DFT results

4H-silicon carbide, native C interstitial complexed with a H interstitial, 4H stacking, Q = 0 e, electron spin 1/2, symmetry ≈ Cs by r2SCAN on HSE06 geometries -> net unpaired spin on all carbon atoms combined 0.82 electrons, net unpaired spin on all hydrogen atoms combined 0.00 electrons, net unpaired spin on all silicon atoms combined 0.17 electrons